Q: What does DFT-LDA give for the (11-20) face of SrAgAs (space group P63/mmc) (thickness t = 4.4 Å)?
A: The E_vac − E_CBM is 3.45 eV.

Task: estimate the PBE+D3(BJ) result for a Te substitutional on Br (8-fold site) in LuScO2Br2 (space group P4mm) (1 of 8 replaced).
Answer: lattice constant a 3.667 Å, cell parameter along the c axis 8.478 Å, average bond length at the dopant site (8 nearest neighbors) 3.374 Å and relative change in volume per atom 2.342 %

Q: What does SevenNet-l3i5 (machine-learned potential) give for the (0001) surface of LiFe6Ge4 (space group R-3m) (19.1 Å film)?
A: The surface energy per unit area is 1.31 J m⁻².

Q: What does DFT (PBE) give for Ag2PdO2 (space group C2/m)?
A: The calculated E_LUMO − E_HOMO is 0.000 eV.

Q: What does PBE+D3(BJ) give for WTaS3Se (space group Pm)?
A: The mean W–neighbor distance (6 nearest neighbors) is 2.452 Å.

Q: What does DFT (PBEsol) give for PtPdGe (space group P-62m)?
A: The average volume per atom is 15.1 Å^3/atom.

Task: estimate the rev-vdW-DF2 result for a 2D form of rhombohedral CrCl3 (1L).
Answer: reciprocal of the direction-averaged inverse hole effective mass 3.191 m0 and largest single-site spin moment (m_max) 2.843 Bohr magnetons

Q: What does DFT (PBE) give for the (110) face of ordered Cs0.5Rb0.5 (space group Pm-3m) (thickness t = 20.3 Å)?
A: The WF is 2.16 eV.

Task: estimate the DFT (PBE) result for Pb substituting for Bi in Cu12AlZnBi2 (space group P-6m2) (25% Pb).
Answer: density of states within about 0.4 eV of the Fermi energy 0.298 states/eV per atom

Q: What does DFT (PBEsol) give for a neutral Sn vacancy defect in MgSnP2 (space group I-42d) (32-atom supercell)?
A: The calculated largest Eg near the Fermi energy is 0.808 eV and the calculated E_LUMO − E_HOMO is 0.000 eV.

Q: What does DFT (PBEsol) give for the (110) surface of TiCo2Al (space group P4/mmm) (6.2 Å film)?
A: The WF is 4.68 eV.

Q: What does DFT-LDA give for Cu substituting for Pt in YPtBi (space group F-43m) (12.5% Cu)?
A: The lattice constant a is 6.597 Å, the average bond length at the dopant site (8 nearest neighbors) is 2.841 Å and the relative change in volume per atom is -0.272 %.

Q: What does r2SCAN+D3(BJ) give for Bi3As5 (space group R3m)?
A: The average volume per atom is 26.7 Å^3/atom.

Q: What does PET-OMat-S (machine-learned potential) give for the (100) face of CaAg (space group Cmcm) (thickness t = 6.1 Å)?
A: The surface energy per unit area is 0.59 J m⁻².

Task: estimate the HSE06 hybrid DFT result for Li2MnFeAs2O8 (space group Pmc21) (remark: not the ground state; doubtful: it includes the strain energy of another functional's geometry).
Answer: excess enthalpy over a mechanical mixture of Pnma LiMnAsO4 and Pnma LiFeAsO4 0.817 meV atom⁻¹

Task: estimate the DFT (PBEsol) result for MgZnIn4O8 (space group F-43m).
Answer: conduction-band effective mass 0.20 m0